formula; symmetry; system; functional; result
CuZnHgBO₄; I4̄; -; MS1; "density of states within about 0.2 eV of the Fermi level 0.353 states/eV per atom; spin polarisation near the Fermi level -88.71 %; largest spin moment on one atom 0.149 μB"
YCuInAl₄; P4/mmm; -; AM05; density of states within about 0.2 eV of the Fermi level 0.389 states/eV per atom
HfNb₂Mo; P4/mmm; strained +4.5% in shear between [001] and [100]; LAK; "density of states within about 0.2 eV of the Fermi level 1.095 states/eV per atom; mean Fermi velocity 4.411 10⁵ m/s"
Cu₂WBr₆; R3̄; -; r²SCAN+rVV10; "density of states within about 0.2 eV of the Fermi level 0.389 states/eV per atom; spin polarisation near the Fermi level 99.96 %; shear modulus (Hill average) 10.19 GPa; Young's modulus (Hill average) 26.72 GPa; elastic constant C11 50.59 GPa; elastic constant C12 26.77 GPa"
TaCuZn2; P4/mmm; -; HISS; "density of states within about 0.2 eV of the Fermi level 0.293 states/eV per atom; mean Fermi velocity 8.186 10⁵ m/s"
Mo₂Pd₅Ir; Amm2; strained +2.25% in shear between [100] and [001]; PBEsol; "density of states within about 0.2 eV of the Fermi level 0.781 states/eV per atom; energy relative to the unstrained cell 1.830 meV/atom; shear stress 1.803 GPa"
Ag2GaAl2; P-3m1; -; r2SCAN; "density of states within about 0.2 eV of the Fermi level 0.335 states/eV per atom; Drude plasma energy (mean over directions) 6.865 eV; Drude plasma energy (in the basal plane) 7.188 eV; Drude plasma energy (along c) 6.168 eV; resistivity times mean free path, ρλ (mean over directions) 11.05 10⁻¹⁶ Ω m²; resistivity times mean free path, ρλ (in the basal plane) 10.31 10⁻¹⁶ Ω m²"
TaNi2Si2; I4/mmm; on the lattice of HfNi2Si2; r2SCAN; density of states within about 0.2 eV of the Fermi level 0.441 states/eV per atom